First-principles data

| compound | space group | case | method | remark | result |
|---|---|---|---|---|---|
| LiAgCl2 | R-3m | - | DFT-PBE | doubtful | hole effective mass m$_h$* harmonically averaged over directions 2.043 m₀ |
| ordered Cd$_{0.2}$Zn$_{0.8}$S | I-4m2 | biaxial ε$_∥$ = +1%, (110) plane | DFT-PBE | - | hole effective mass m$_h$* harmonically averaged over directions 0.356 m₀; strain energy 0.912 meV per atom; ⟨σ$_∥$⟩ (tension positive) 0.767 GPa |
| BaPbZr$_2$O$_6$ | Pmm2 | biaxial ε$_∥$ = +1%, (001) plane | DFT-PBE | doubtful | hole effective mass m$_h$* harmonically averaged over directions 1.710 m₀ |
| ordered MoS$_{1.5}$Se$_{0.25}$Te$_{0.25}$ | Pm | at p = 4 GPa | GFN1-xTB (tight binding) | - | hole effective mass m$_h$* harmonically averaged over directions 0.987 m₀ |
| ordered Mg$_2$Sn$_{0.5}$Si$_{0.5}$O$_4$ | F-43m | biaxial ε$_∥$ = +1.5%, (001) plane | DFT-r2SCAN | doubtful | hole effective mass m$_h$* harmonically averaged over directions 3.320 m₀ |
| PbCl2 | P42/mnm | on the lattice of CaCl2 | DFT (LDA) | - | hole effective mass m$_h$* harmonically averaged over directions 0.895 m₀ |
| ordered W$_{0.5}$Mo$_{0.5}$O$_3$ | P4mm | - | DFT-r2SCAN | doubtful | hole effective mass m$_h$* harmonically averaged over directions 1.629 m₀ |
| Mo3WS8 | Imm2 | +1.5% uniaxial strain along [001], other dimensions held | DFT-PBE | - | hole effective mass m$_h$* harmonically averaged over directions 0.654 m₀ |
| YGe$_2$NbO$_8$ | I-4 | - | DFT-PBEsol | doubtful | hole effective mass m$_h$* harmonically averaged over directions 1.569 m₀ |
| ordered Sn$_{0.5}$Si$_{0.5}$O$_2$ | F-43m | - | AM05 | doubtful | hole effective mass m$_h$* harmonically averaged over directions 2.207 m₀ |
| Cu2InGaO4 | P2/m | -1% uniaxial strain along [100] | DFT (LDA) | doubtful | hole effective mass m$_h$* harmonically averaged over directions 1.035 m₀ |
| cubic perovskite barium titanate | - | biaxial ε$_∥$ = -0.75%, (001) plane | DFT-PBEsol | doubtful | hole effective mass m$_h$* harmonically averaged over directions 1.103 m₀ |
| beta-tridymite silica | - | - | revPBE+D3(BJ) | doubtful | hole effective mass m$_h$* harmonically averaged over directions 1.458 m₀ |
| NaLaPb$_2$O$_6$ | I-42m | - | DFT-r2SCAN | - | hole effective mass m$_h$* harmonically averaged over directions 0.744 m₀ |
| InGaSe2 | P-6m2 | -0.8% biaxial strain in the (0001) plane | PBE+D3(BJ) | - | hole effective mass m$_h$* harmonically averaged over directions 0.200 m₀; strain energy 1.057 meV per atom; ⟨σ$_∥$⟩ (tension positive) -0.739 GPa |
| θ-Al2O3 | C2/m | - | DFT-PBEsol | - | hole effective mass m$_h$* harmonically averaged over directions 4.472 m₀ |
| SrSc2TiO6 | R32 | on the lattice of BaSc2TiO6 | DFT-r2SCAN | doubtful | hole effective mass m$_h$* harmonically averaged over directions 1.729 m₀ |
| HfSn$_2$S$_3$Se$_3$ | P3m1 | - | rev-vdW-DF2 | - | hole effective mass m$_h$* harmonically averaged over directions 0.279 m₀ |
| ordered Mg$_{0.5}$Zn$_{0.5}$O | Pm | biaxial ε$_∥$ = +1%, (010) plane | DFT-PBE | - | hole effective mass m$_h$* harmonically averaged over directions 0.885 m₀; strain energy 1.246 meV per atom; ⟨σ$_∥$⟩ (tension positive) 1.799 GPa |
| TaVO$_5$ | Pmn2$_1$ | at the lattice parameters of TaNbO$_5$ | PBEsol+U | - | hole effective mass m$_h$* harmonically averaged over directions 2.346 m₀ |
| NaLaTi$_2$O$_6$ (sodium lanthanum titanate) | P4/mmm | - | DFT-r2SCAN | doubtful | hole effective mass m$_h$* harmonically averaged over directions 1.447 m₀ |
| Ba2ZrTiO6 | P4/mmm | -2% uniaxial strain along [001] | DFT-r2SCAN | doubtful | hole effective mass m$_h$* harmonically averaged over directions 1.327 m₀ |
| ordered Ba$_{0.5}$Sr$_{0.5}$TiO$_3$ | P4/mmm | - | RPBE+U | doubtful | hole effective mass m$_h$* harmonically averaged over directions 1.135 m₀ |
| YAlTaNbO$_8$ | P2 | uniaxial [010] strain of +1% | DFT-PBEsol | - | hole effective mass m$_h$* harmonically averaged over directions 2.012 m₀; strain energy 0.446 meV per atom; uniaxial stress σ (positive in tension) 1.257 GPa |
| ordered Ba$_{0.5}$Sr$_{0.5}$ZrO$_3$ | Amm2 | uniaxial strain ∥ [001]: +2.4%, transverse dimensions constant | AM05 | doubtful | hole effective mass m$_h$* harmonically averaged over directions 1.422 m₀ |
| KLaTi$_2$O$_6$ | Amm2 | uniaxial [100] strain of +2% | DFT-PBEsol | doubtful | hole effective mass m$_h$* harmonically averaged over directions 1.155 m₀ |
| ScAlGaN$_3$ | C2/c | - | DFT-PBE | - | hole effective mass m$_h$* harmonically averaged over directions 0.520 m₀; Voigt–Reuss–Hill shear modulus 133.6 GPa; E$_{Hill}$ 330.3 GPa |
| ordered Sc$_{0.875}$In$_{0.125}$N | C2/m | - | DFT-PBEsol | doubtful: the gap is so narrow that the bands may be inverted | hole effective mass m$_h$* harmonically averaged over directions 0.433 m₀ |
| Ba$_3$ZrSn$_2$O$_9$ | Cmmm | - | DFT-PBE | doubtful | hole effective mass m$_h$* harmonically averaged over directions 1.129 m₀ |
| K2NaCl3 | I4/mmm | -1% biaxial strain in the (001) plane | vdW-DF-cx | - | hole effective mass m$_h$* harmonically averaged over directions 1.828 m₀; strain energy 0.901 meV per atom; ⟨σ$_∥$⟩ (tension positive) -0.530 GPa |
| TlGaSeTe | Fmmm | - | DFT-PBEsol | doubtful: the gap is so narrow that the bands may be inverted | hole effective mass m$_h$* harmonically averaged over directions 0.364 m₀ |
| La2CrO6 | I-42m | -1.5% biaxial strain in the (001) plane | WC | doubtful | hole effective mass m$_h$* harmonically averaged over directions 2.373 m₀ |